{"compound": "ordered Mg₀.₂₅Zn₀.₇₅S₀.₇₅Se₀.₂₅", "space_group": "Amm2", "system": "-1% biaxial strain in the (001) plane", "method": "DFT-LDA", "energy relative to the unstrained cell [meV/atom]": 1.072, "mean in-plane stress, positive in tension [GPa]": -0.849}
{"compound": "Ga2AlBP4", "space_group": "Amm2", "system": "-4.5% uniaxial strain along [010]", "method": "r2SCAN+D4", "energy relative to the unstrained cell [meV/atom]": 22.01, "uniaxial stress, positive in tension [GPa]": -8.888}
{"compound": "Rh₃AsP", "space_group": "I2₁2₁2₁", "system": "+1.6% biaxial strain in the (100) plane", "method": "PET-OMat-S (machine-learned potential)", "energy relative to the unstrained cell [meV/atom]": 6.612, "mean in-plane stress, positive in tension [GPa]": 4.353}
{"compound": "As₂SSe₂", "space_group": "R-3m", "system": "-0.75% biaxial strain in the (0001) plane", "method": "rev-vdW-DF2", "energy relative to the unstrained cell [meV/atom]": 1.037, "mean in-plane stress, positive in tension [GPa]": -0.959}
{"compound": "ZrY₂P₃", "space_group": "I4/mmm", "system": "+0.5% biaxial strain in the (001) plane", "method": "PET-OMat-S (machine-learned potential)", "energy relative to the unstrained cell [meV/atom]": 0.828, "mean in-plane stress, positive in tension [GPa]": 1.243}
{"compound": "h-BN", "space_group": "P6₃/mmc", "system": "+1.2% shear strain between [11-20] and [0001]", "method": "GFN1-xTB (tight binding)", "energy relative to the unstrained cell [meV/atom]": 0.003, "shear stress [GPa]": 0.004}
{"compound": "Cs₂SeI₄", "space_group": "I4/mmm", "system": "-1.5% biaxial strain in the (001) plane", "method": "DFT-LDA", "energy relative to the unstrained cell [meV/atom]": 1.516, "mean in-plane stress, positive in tension [GPa]": -0.337}
{"compound": "corundum-type In₂S₃", "system": "+3% shear strain between [0001] and [1-100]", "method": "PET-OMAD-S (machine-learned potential)", "energy relative to the unstrained cell [meV/atom]": 1.225, "shear stress [GPa]": 0.601}
{"compound": "ordered ZnS₀.₅Se₀.₅", "space_group": "P3m1", "system": "+1.5% uniaxial strain along [0001]", "method": "DFT-LDA", "energy relative to the unstrained cell [meV/atom]": 1.609, "uniaxial stress, positive in tension [GPa]": 1.938}
{"compound": "tetragonal TiPbO₃", "space_group": "P4mm", "system": "+0.75% shear strain between [001] and [100]", "method": "GGA-PBEsol", "energy relative to the unstrained cell [meV/atom]": 0.122, "shear stress [GPa]": 0.410}
{"compound": "CsIF₆", "space_group": "R-3", "system": "+2% biaxial strain in the (10-10) plane, other dimensions held", "method": "GGA-PBEsol", "energy relative to the unstrained cell [meV/atom]": 0.924, "mean in-plane stress, positive in tension [GPa]": 0.359}
{"compound": "SiTe₂", "space_group": "Ibam", "system": "+1.5% biaxial strain in the (001) plane, other dimensions held", "method": "rVV10", "energy relative to the unstrained cell [meV/atom]": 1.333, "mean in-plane stress, positive in tension [GPa]": 0.414}
{"compound": "AgHg2GaTe4", "space_group": "I-42m", "system": "-2.4% biaxial strain in the (001) plane", "method": "BEEF-vdW", "energy relative to the unstrained cell [meV/atom]": 4.385, "mean in-plane stress, positive in tension [GPa]": -0.849}
{"compound": "AlGa₂NP₂", "space_group": "I-4m2", "system": "+3% uniaxial strain along [001], other dimensions held", "method": "r2SCAN+rVV10", "energy relative to the unstrained cell [meV/atom]": 7.950, "uniaxial stress, positive in tension [GPa]": 5.006}
{"compound": "AlFe₃", "space_group": "Fm-3m", "system": "+2% biaxial strain in the (001) plane, other dimensions held", "method": "MEAM (force field)", "energy relative to the unstrained cell [meV/atom]": 9.447, "mean in-plane stress, positive in tension [GPa]": 6.051}
{"compound": "ordered Cd₀.₅Hg₀.₅S₀.₅Te₀.₅", "space_group": "R3m", "system": "-3.6% biaxial strain in the (10-10) plane", "method": "HSE", "energy relative to the unstrained cell [meV/atom]": 18.16, "mean in-plane stress, positive in tension [GPa]": -2.659}
{"compound": "Zn₂Mg₂BeTe₅", "space_group": "R3m", "system": "+2.4% uniaxial strain along [1-100]", "method": "PET-OMAD-S+D3(BJ) (machine-learned potential)", "energy relative to the unstrained cell [meV/atom]": 2.735, "uniaxial stress, positive in tension [GPa]": 1.290}
{"compound": "MgPtPd2", "space_group": "P4/mmm", "system": "-2% biaxial strain in the (001) plane", "method": "r²SCAN", "remark": "doubtful", "energy relative to the unstrained cell [meV/atom]": 4.961}
{"compound": "wurtzite BeO", "space_group": "P63mc", "system": "-2% biaxial strain in the (10-10) plane", "method": "r²SCAN", "energy relative to the unstrained cell [meV/atom]": 9.213, "mean in-plane stress, positive in tension [GPa]": -11.07}
{"compound": "tetragonal BaPbO3", "space_group": "I4/mcm", "system": "+2% biaxial strain in the (100) plane", "method": "PBE0", "energy relative to the unstrained cell [meV/atom]": 7.885, "mean in-plane stress, positive in tension [GPa]": 3.858}
{"compound": "FrRbAg2Te2", "space_group": "P-3m1", "system": "+2.25% shear strain between [11-20] and [1-100]", "method": "r²SCAN", "energy relative to the unstrained cell [meV/atom]": 1.001, "shear stress [GPa]": 0.388}
{"compound": "Mg5S4Te", "space_group": "I-4m2", "system": "-1% biaxial strain in the (001) plane", "method": "SG4", "energy relative to the unstrained cell [meV/atom]": 0.575, "mean in-plane stress, positive in tension [GPa]": -0.384}
{"compound": "PbGaIO₆", "space_group": "P312", "system": "+0.5% biaxial strain in the (0001) plane", "method": "MACE-MPA-0 (machine-learned potential)", "energy relative to the unstrained cell [meV/atom]": 0.524, "mean in-plane stress, positive in tension [GPa]": 1.146}
{"compound": "Cd₂MgS₃", "space_group": "P-3m1", "system": "-1% biaxial strain in the (0001) plane", "method": "PET-OMAD-S (machine-learned potential)", "energy relative to the unstrained cell [meV/atom]": 1.631, "mean in-plane stress, positive in tension [GPa]": -1.396}
{"compound": "Zn₃CuTe₄", "space_group": "P-43m", "system": "+2% biaxial strain in the (110) plane", "method": "DFT-LDA", "energy relative to the unstrained cell [meV/atom]": 5.256, "mean in-plane stress, positive in tension [GPa]": 1.578}
{"compound": "Bi₂LaO₄Br", "space_group": "P4/mmm", "system": "+1.6% uniaxial strain along [100], other dimensions held", "method": "PET-OMAD-S (machine-learned potential)", "energy relative to the unstrained cell [meV/atom]": 2.212, "uniaxial stress, positive in tension [GPa]": 2.047}
{"compound": "CdI2-type VI₂", "system": "+3% uniaxial strain along [1-100]", "method": "MACE-MPA-0+D3(BJ) (machine-learned potential)", "energy relative to the unstrained cell [meV/atom]": 5.235, "uniaxial stress, positive in tension [GPa]": 1.730}
{"compound": "ZnSn₃O₄", "space_group": "Amm2", "system": "-2% biaxial strain in the (001) plane", "method": "rVV10", "energy relative to the unstrained cell [meV/atom]": 7.273, "mean in-plane stress, positive in tension [GPa]": -3.257}
{"compound": "In4Al2PSb5", "space_group": "P3m1", "system": "-1.5% biaxial strain in the (0001) plane", "method": "r²SCAN", "energy relative to the unstrained cell [meV/atom]": 4.774, "mean in-plane stress, positive in tension [GPa]": -1.657}
{"compound": "ordered Cd₀.₂₅Hg₀.₅Zn₀.₂₅S", "space_group": "Cm", "system": "-0.5% uniaxial strain along [100]", "method": "GGA-PBEsol", "energy relative to the unstrained cell [meV/atom]": 0.133, "uniaxial stress, positive in tension [GPa]": -0.362}
{"compound": "Be₅MgS₂Te₄", "space_group": "P3m1", "system": "-1.5% uniaxial strain along [0001]", "method": "CHGNet 0.3.0+D3(BJ) (machine-learned potential)", "energy relative to the unstrained cell [meV/atom]": 1.106, "uniaxial stress, positive in tension [GPa]": -1.128}
{"compound": "Au2In2Sb", "space_group": "P-3m1", "system": "-4.5% uniaxial strain along [11-20], other dimensions held", "method": "PET-OMAD-S (machine-learned potential)", "energy relative to the unstrained cell [meV/atom]": 12.42, "uniaxial stress, positive in tension [GPa]": -3.885}